DFT results

DFT (r2SCAN) gives Ag4F3 (Amm2) an interband contribution to ε_2 at 3 eV of 3.7 and an interband contribution to ε_2 at 5 eV of 2.5.
DFT (r2SCAN) predicts that Mg2In (Pmmn) has an interband contribution to ε_2 at 0.5 eV of 43, an interband contribution to ε_2 at 0.75 eV of 28, an interband contribution to ε_2 at 1 eV of 25, an interband contribution to ε_2 at 1.25 eV of 53, an interband contribution to ε_2 at 1.5 eV of 81 and an interband contribution to ε_2 at 2 eV of 31.
r2SCAN+rVV10 gives the lanthanum gallium nitride La3GaN (Imma) an interband contribution to ε_2 at 0.5 eV of 3.8, an interband contribution to ε_2 at 0.75 eV of 23, an interband contribution to ε_2 at 1 eV of 26, an interband contribution to ε_2 at 1.25 eV of 35, an interband contribution to ε_2 at 1.5 eV of 32 and an interband contribution to ε_2 at 2 eV of 18.
DFT (r2SCAN) gives Ti5NbPt2 (P-4m2) an interband contribution to ε_2 at 0.5 eV of 60, an interband contribution to ε_2 at 0.75 eV of 58, an interband contribution to ε_2 at 1 eV of 51, an interband contribution to ε_2 at 1.25 eV of 54, an interband contribution to ε_2 at 1.5 eV of 48 and an interband contribution to ε_2 at 2 eV of 28.